DFT results

Calculations on Hg<sub>2</sub>ZnTe<sub>3</sub>(11-20) [P3m1] (thickness t = 9.0 Å) with PBEsol yield an E<sub>vac</sub> − E<sub>CBM</sub> of 4.10 eV.